Simulation summary

Calculations on tetragonal Cu2CdGeS4 (I-42m, no. 121) with hybrid DFT (HSE06) yield a heat of formation of -0.52 eV atom⁻¹.
Calculations on orthorhombic Hf2ZrTaW4Si4 (Amm2, no. 38) ((1+1) SL) with r2SCAN+SOC (remark: doubtful: it includes the strain energy of another functional's geometry) yield a heat of formation of -0.41 eV atom⁻¹.
Calculations on orthorhombic Ir-Co-Ni compound Ir2Co3Ni3 (Pmm2, no. 25) ((1+1) SL) with DFT (PBEsol) yield a heat of formation of 0.02 eV atom⁻¹.
With MACE-MPA-0 (machine-learned potential), we obtain for rhombohedral Pt-Au-Ag compound PtAuAg2 (R-3m, no. 166) ((4+4) SL) a heat of formation of -0.03 eV atom⁻¹.
With DFT (PBEsol), we obtain for triclinic Zn2Sn2Ge2P2BiAs (P1, no. 1) ((1+1) SL) a heat of formation of 0.04 eV atom⁻¹.
Calculations on orthorhombic Hf-Ni-Ag-Hg compound Hf2Ni8AgHg (Pmn21, no. 31) ((2+2) SL) with hybrid DFT (HSE06) yield a heat of formation of -0.25 eV atom⁻¹.
Calculations on tetragonal Fe4Ti2SiGe (P4/mmm, no. 123) ((3+3) SL) with PET-OMat-S+D3(BJ) (machine-learned potential) yield a heat of formation of -0.69 eV atom⁻¹.
Calculations on cubic Li-Ir-Ni-Ga compound LiIrNiGa (F-43m, no. 216) with hybrid DFT (HSE06) (remark: doubtful: it includes the strain energy of another functional's geometry) yield a heat of formation of -0.45 eV atom⁻¹.
With rev-vdW-DF2, we obtain for monoclinic SiGeS2Se2 (C2/m, no. 12) ((1+1) SL) a heat of formation of -0.41 eV atom⁻¹.
With DFT (PBEsol), we obtain for orthorhombic La4GeSi3 (Pmm2, no. 25) a heat of formation of -0.79 eV atom⁻¹.
With optB88-vdW, we obtain for HfCr2 (Fd-3m) a heat of formation of -0.10 eV atom⁻¹.
With hybrid DFT (HSE06), we obtain for hexagonal Mg-Ni-Pd-Al compound Mg4NiPdAl2 (P-6m2, no. 187) ((3+3) SL) a heat of formation of -0.42 eV atom⁻¹.